DFT results

| Formula | Symmetry | Case | Method | Remark | Result |
|---|---|---|---|---|---|
| β-Ga₂O₃ | C2/m, #12 | C-Li pair (C_O–Liᵢ), charge 0, spin 1/2, on the O site with 4 Ga at a mean 2.01 Å, about C1 symmetry, nucleus: Ga with 5 O at 1.92 to 2.12 Å and 1 C at 2.23 Å, 2.23 Å from the atom with the most spin | HSE06 | this charge is never the stable one | ⁶⁹Ga quadrupole coupling constant -11.0 MHz; asymmetry of the EFG tensor 0.36; spin-up minus spin-down electron count in the atom's Voronoi cell 0.076 electrons; s-projected spin magnetization within the atom's PAW sphere 0.018 electrons; atomic p spin population ρp (PAW sphere) 0.034 electrons; atomic d spin population ρd (PAW sphere) 0.019 electrons |
| wurtzite GaN | - | Be-Mn pair (Be_Ga–Mn_Ga), charge +1, spin 1, about Cs symmetry, nucleus: Ga with 4 N at 1.93 to 2.03 Å, 3.22 Å from the atom with the most spin, mean of 2 alike | PBEsol on HSE06 geometries | - | ⁶⁹Ga quadrupole coupling constant 21.8 MHz; spin-up minus spin-down electron count in the atom's Voronoi cell 0.008 electrons |
| α-Al₂O₃ | R3̄c, #167 | Ga-O pair (Ga_Al–Oᵢ), charge +1, spin 1/2, about C1 symmetry, nucleus: Ga with 5 O at 1.82 to 2.07 Å, part of the defect, 2.5 Å from the atom with the most spin | DD-PBE0 on HSE06 geometries | - | ⁶⁹Ga quadrupole coupling constant 23.8 MHz; spin-up minus spin-down electron count in the atom's Voronoi cell -0.003 electrons |
| bixbyite In₂O₃ | - | Ga-N pair (Ga_In–N_O), charge +2, spin 1/2, on the In site with 6 O at a mean 2.19 Å, about C1 symmetry, nucleus: Ga with 4 O at 1.91 to 2.05 Å and 1 N at 1.92 Å, part of the defect, 1.92 Å from the atom with the most spin | r2SCAN on HSE06 geometries | - | ⁶⁹Ga quadrupole coupling constant 16.6 MHz; spin-up minus spin-down electron count in the atom's Voronoi cell -0.002 electrons |
| ordered Hf₀.₅Zr₀.₅O₂ | Pc, #7 | Ga-La pair (Ga_Hf–La_Hf), polar orthorhombic phase, Hf and Zr in alternate (001) planes, charge -1, spin 1/2, about C1 symmetry, nucleus: Ga with 4 O at 1.88 to 1.93 Å, part of the defect, 2.81 Å from the atom with the most spin | r2SCAN on HSE06 geometries | this charge is never the stable one | ⁶⁹Ga quadrupole coupling constant -31.3 MHz; spin-up minus spin-down electron count in the atom's Voronoi cell -0.006 electrons |
| monoclinic ZrO₂ | P2₁/c, #14 | Ga-Ta pair (Ga_Zr–Ta_Zr), charge -1, spin 1/2, about C1 symmetry, nucleus: Ga with 6 O at 1.92 to 2.23 Å, part of the defect, 3.71 Å from the atom with the most spin | PBEsol on HSE06 geometries | - | ⁶⁹Ga quadrupole coupling constant 10.2 MHz; spin-up minus spin-down electron count in the atom's Voronoi cell 0.003 electrons |
| InGaZnO₄ | P2/m, #10 | Li-W pair (Li_Zn–W_In), Ga and Zn ordered in rows, charge 0, spin 1, on the In site with 6 O at a mean 2.19 Å, about C1 symmetry, nucleus: Ga with 5 O at 1.84 to 2.17 Å, 3.59 Å from the atom with the most spin | DD-PBE0 on HSE06 geometries | sensitive to the k-mesh | ⁶⁹Ga quadrupole coupling constant 19.4 MHz; spin-up minus spin-down electron count in the atom's Voronoi cell 0.002 electrons |